According to optB88-vdW, an atomically thin sheet of ZrTiS2Se2 [#6] (2 layers) has a cleavage energy of 0.43 J/m2.